Simulation summary

| compound | symmetry | system | method | remark | result | experimental value |
|---|---|---|---|---|---|---|
| Si2CGe | R3m | - | DFT-LDA | - | D(E) averaged from about 0.4 eV below to about 0.4 eV above EF 0.179 states/eV per atom | - |
| HfZrTiSe6 | - | neutral Se-on-Hf antisite in a sheet, 36-atom cell | DFT (PBE) | - | separation of the outermost nuclei along the surface normal 3.155 Å; average nearest-neighbor outward relaxation at the defect site -0.037 Å; largest host-atom relaxation distance 0.063 Å | - |
| Al2NP(11-20) surface | R3m | 5.2 Å thin film | PBEsol+D3(BJ) | - | ionisation energy 5.23 eV | - |
| L21 MnAu2Al | - | - | RPBE | - | magnetic moment 0.98 Bohr magnetons per atom | saturation moment per atom = 1.05 μB (L21, spontaneous magnetisation at 4.2 or 5 K) |
| Mg3CdZn2O6 | P3m1 | Ni_Zn (site 1 of 2), substitution level 1/6 | LAK | doubtful: the moment doesn't fit the electron count, so bands are partly filled on this k-mesh | total spin magnetic moment of the cell 2.125 μ_B; highest spin magnetic moment among all atomic sites 1.684 μ_B | - |
| TaNbN2 | Imm2 | - | PET-OMat-S (machine-learned potential) | without LO-TO splitting | maximum zone-center phonon frequency (no LO-TO splitting) 586 cm^-1 | - |
| Ta2O5 | Cmmm | As_O (site 3 of 3), substitution level 1/20 | r2SCAN+D3(BJ) | - | calculated maximum bandgap in the neighbourhood of the Fermi energy 0.788 eV; calculated E_LUMO − E_HOMO 0.788 eV | undoped Ta2O5 (phase not stated): band gap = 4.0 eV |
| Ga3Al3N2P4 | Cm | Cd_Al (site 3 of 3), 16.7% Cd-doped | DFT-LDA | - | calculated E_LUMO − E_HOMO 0.000 eV | - |
| MoReSe4 | Cm | nanosheet, 1L | PBE+D3(BJ) | - | cleavage energy Ecl 0.59 J/m^2 | - |
| Hf3SSe5 | P3m1 | - | PBE+D3(BJ) | - | lattice constant a 3.694 Å; c lattice constant 18.07 Å | - |
| chalcopyrite ZnSiP2 | I-42d | (110) surface, 5.7 Å film | DFT-LDA | - | conduction band minimum below the vacuum level 5.36 eV | - |
| Fe4AlGaO8 | F-43m | - | PET-OMat-S (machine-learned potential) | - | transverse wave speed cT in a polycrystalline solid 3.720 km s⁻¹; Debye temperature (elastic) 563.1 K | - |
| PdNiSi2(001) surface | P2_1 | 4.6 Å thin film | DFT (PBE) | - | work function Φ 4.75 eV | - |
| rocksalt ZrN(001) surface | - | 4.6 Å thin film | optB88-vdW | - | work function Φ 3.06 eV | ZrN (Fm-3m): work function = 3.9 eV |
| Ga2PAs(11-20) surface | P3m1 | 7.8 Å thin film | DFT (PBEsol) | - | ionisation energy 5.36 eV | - |
| GeC | R-3m | (11-20) surface, 9.8 Å film | r2SCAN meta-GGA | doubtful: it includes the strain energy of another functional's geometry | surface energy σ 1.62 J/m^2 | - |
| Ti2GeSi3(100) surface | C2 | 8.4 Å thin film | DFT (PBEsol) | - | D(E) averaged from about 0.2 eV below to about 0.2 eV above EF 0.485 states/eV per atom | - |
| In3Al2GaN6 | Cm | neutral Al_In (site 1 of 2), cell size N_atoms = 36 | HSE06 hybrid DFT | - | calculated maximum bandgap in the neighbourhood of the Fermi energy 1.931 eV; calculated E_LUMO − E_HOMO 1.931 eV | - |
| BiTaTe4(100) surface | Pmn2_1 | 3.9 Å thin film | DFT (PBEsol) | - | conduction band minimum below the vacuum level 3.71 eV | - |
| Ag10P2S8I3Cl | Cm | - | PET-MAD-S 1.6 (machine-learned potential) | - | mean atomic volume 23.3 A^3/atom | - |
| MgZn7S6Se2 | P3m1 | Sb substituting for S (site 6 of 6), 5.56% Sb | HSE06 hybrid DFT | - | calculated maximum bandgap in the neighbourhood of the Fermi energy 2.154 eV; calculated E_LUMO − E_HOMO 0.000 eV | - |
| Pd2GeSi(100) surface | Pmn2_1 | 3.4 Å thin film | MACE-MPA-0 (machine-learned potential) | - | surface energy σ 0.93 J/m^2 | - |
| YGa2AlN4 | P2/m | - | DFT (PBE) | - | mean bond length at the Ga site for 6-fold coordination 2.209 Å | - |
| InGaSe2 | R3m | - | DFT-LDA | doubtful: the gap is so narrow that the bands may be inverted | average electron effective mass 0.05 m_e | - |
| Mg2GeSiO6 | R3 | Al_Si, substitution level 1/4 | r2SCAN meta-GGA | doubtful | ΔE_sub 2.02 eV | - |
| InGa | Pm-3m | neutral V_In, cell size N_atoms = 32 | DFT (PBEsol) | - | average nearest-neighbor outward relaxation at the defect site -0.610 Å; largest host-atom relaxation distance 1.256 Å | - |
| ScInAlGaO6 | R3 | - | MACE-MPA-0 (machine-learned potential) | - | G_VRH 80.61 GPa; Young's modulus (Voigt–Reuss–Hill average) 210.8 GPa; elastic stiffness constant C11 312.1 GPa; elastic stiffness constant C12 144.8 GPa; elastic stiffness constant C13 109.4 GPa; elastic stiffness constant C33 297.7 GPa | - |
| Zr4CAs4(100) surface | I4/mmm | 4.6 Å thin film | DFT (PBE) | doubtful: it includes the strain energy of another functional's geometry | surface energy σ 0.55 J/m^2 | - |
| In2Ga2AlAs4P | Cm | - | GFN1-xTB (tight binding) | - | mean atomic volume 23.7 A^3/atom | - |
| HfSTe | P-6m2 | Sb_S, substitution level 1/8 | PBE+D3(BJ) | - | ΔE_sub 2.25 eV | - |
| TiTaAl2 | Pmmm | - | DFT (PBEsol) | - | heat of formation -0.33 eV atom⁻¹ | - |
| SnPbGe2Se3S | Cm | - | HSE06@PBE | - | calculated bandgap 1.25 eV | - |